Calculated properties

cubic Bi<sub>4</sub>Au<sub>3</sub>La<sub>3</sub>(100) slab (I-43d, No. 220), LaAu-terminated, with 2 Bi beneath, from the bulk band edges; r2SCAN+rVV10; IP: 4.2 eV
monoclinic Ag<sub>3</sub>YP<sub>2</sub>S<sub>8</sub> (C2/c, No. 15); DFT-r2SCAN; energy above hull (E<sub>hull</sub>): 0.0 meV per atom; cohesion energy: 3.76 eV per atom; crystal density: 3.89 g/cm^3
orthorhombic AuK<sub>2</sub>P (Cmcm, No. 63), K vacancy, growth conditions most conducive to defect formation; r2SCAN+rVV10 with HSE06 band edges (remark: further charges may be stable); defect formation energy at mid-gap: 0.44 eV
Sr2RuO5 (Pnma), Sr migration by the vacancy mechanism, charge: 2, path: the easiest; r2SCAN on a learned potential's paths; E<sub>m</sub>: 1.24 eV
monoclinic hafnium dioxide, complex of an interstitial H atom and Hf-site Mg; DFT-HSE06 (remark: the host may rearrange around Mg_Hf–H_i(+1); the host may rearrange around Mg_Hf(+2)); association energy (Fermi level at the host's own trapped hole's level, energy cost of separating the pair): -0.09 eV
Zr3Ru3Ge2Si (P-62m), (10-10) surface, ending in Zr over Ge; DFT-r2SCAN; vacuum work function: 3.9 eV
triclinic BiCoO<sub>5</sub>As(010) slab (P-1, No. 2), terminated by half a layer of O, with Co beneath; r2SCAN+U; sphere-integrated magnetic moment of the topmost cobalt atoms: 2.45 Bohr magnetons
tetragonal MnMo<sub>2</sub>B<sub>2</sub>(110) slab (P4/mbm, No. 127), B-terminated, with Mo<sub>2</sub>B<sub>2</sub> beneath; DFT-r2SCAN; vacuum work function: 4.9 eV
orthorhombic dicalcium silicide, Ca-site Li, Wyck. 4c, x/a = 0.15, y/b = 0.25, z/c = 0.58; DFT-HSE06; transition level ε(−/0) measured from the VBM: 0.01 eV; transition level ε(−/0) measured down from the CBM: 0.70 eV
orthorhombic LaSi<sub>2</sub>P<sub>6</sub>(130) slab (Cmc2<sub>1</sub>, No. 36), terminated by P (out of LaSiP<sub>2</sub>), with P, 3 P, LaSiP (out of LaSiP<sub>2</sub>) and LaSiP beneath, from the bulk band edges; DFT-HSE06; IP: 5.3 eV
ZnSnAsP (I212121), C on As's site; DFT-HSE06; transition level ε(−/0) measured from the VBM: 0.02 eV; transition level ε(−/0) measured down from the CBM: 1.12 eV
ferroelectric orthorhombic zirconium oxide, Zr-site Na; r2SCAN with HSE06 band edges (remark: further charges may be stable); no. of unpaired e⁻ (charge 0): 1; no. of unpaired e⁻ (charge -1): 0.00; no. of unpaired e⁻ (charge -3): 0.00
trigonal Mg<sub>2</sub>SeS (P3m1, No. 156), Mg vacancy, Wyckoff site 1a, (x, y, z) = (0, 0, 0), atomic chemical potentials minimizing the defect formation energy; r2SCAN with HSE06 band edges; formation energy at the VBM for charge state +2: 1.59 eV; formation energy at the VBM for charge state -1: 3.79 eV; formation energy at the VBM for charge state -2: 5.93 eV
beta-trisilicon tetranitride (P6<sub>3</sub>/m, No. 176), complex of Si-site P and Si-site Ge; DFT-HSE06 (remark: Ge_Si–P_Si(-5) has rearranged away from the named sites; some electrons of Ge_Si–P_Si(-5) may be the host's own; Ge_Si–P_Si(-5) may not be converged; some electrons of P_Si(-3) may be the host's own); association energy (n-type limit, E<sub>F</sub> = E<sub>c</sub>, energy cost of separating the pair): -1.57 eV
(Ni<sub>x</sub>Mg<sub>1−x</sub>)<sub>2</sub>V<sub>2</sub>O<sub>7</sub> (x = 0.375) (P2<sub>1</sub>/c, No. 14), random solid solution; r2SCAN+U; mean absolute spin magnetic moment within Ni atomic spheres: 1.69 Bohr magnetons
MgFeCrO4 (Imma), (101) surface, ending in half a plane of Fe over Mg; r2SCAN+U; surface relaxation Δz of the outer Fe atoms (relative to the slab center, outward positive): -0.19 angstrom
monoclinic PtLa<sub>4</sub>Te<sub>2</sub>S(100) slab (P2/m, No. 10), terminated by half a layer of TeS, with La beneath; r2SCAN+rVV10; specific surface energy: 1.1 J m⁻²
monoclinic Ge<sub>2</sub>P<sub>2</sub>S<sub>6</sub> (Pc, No. 7), interstitial H atom, growth conditions most conducive to defect formation; r2SCAN+rVV10 with HSE06 band edges; formation energy at the VBM for charge state +1: 0.17 eV; formation energy at the VBM for charge state -1: 3.06 eV
monoclinic SnSbTe<sub>3</sub> (P2<sub>1</sub>/m, No. 11); r2SCAN+rVV10; formation energy per atom: -0.2 eV per atom
cubic SnCu<sub>3</sub>(110) slab (Pm-3m, No. 221), terminated by half a layer of CuSn, with 2 Cu beneath; DFT-r2SCAN; surface relaxation Δz of the outer Cu atoms (relative to the slab center, outward positive): -0.23 angstrom; surface relaxation Δz of the outer Sn atoms (relative to the slab center, outward positive): 0.04 angstrom
NaVSe2 (R-3m), (11-26) surface, ending in Se over NaV; DFT-r2SCAN; surface relaxation Δz of the outer Se atoms (relative to the slab center, outward positive): 0.03 angstrom
rock-salt HoSe (Fm-3m), (110) surface, ending in half a plane of HoSe over HoSe; DFT-r2SCAN; mean of the two principal surface stresses (tension positive): 1.1 N/m
chalcopyrite copper gallium ditelluride, Ga on the Te site; r2SCAN+rVV10 with HSE06 band edges; full width at half maximum of the emission band at 300 K for hole capture at charge -2: 0.18 eV
monoclinic Be<sub>2</sub>Si<sub>2</sub>As<sub>3</sub>P(100) slab (C2, No. 5), terminated by half a layer of As, with BeSi beneath; DFT-r2SCAN; surface relaxation Δz of the outer As atoms (relative to the slab center, outward positive): 0.06 angstrom